DFT results

compound  symmetry  case  theory  remark  result
Al2Sc  No. 227  chemical (antisite) disorder, chemical long-range order 0.01 on a scale from 0 for random to 1 for ordered  r2SCAN on PBEsol geometries  the lattice partly rebuilt itself on relaxing; a cell changed shape, which a film might not allow  approximate Sc share of the projected DOS at the Fermi level 83 %; approximate Al share of the projected DOS at the Fermi level 17 %
Mo  No. 229  random distribution of In on the Mo sublattice, concentration of 12.0 per 100 host sites  r2SCAN on PBEsol geometries  -  approximate Mo share of the projected DOS at the Fermi level 95 %; approximate In share of the projected DOS at the Fermi level 5 %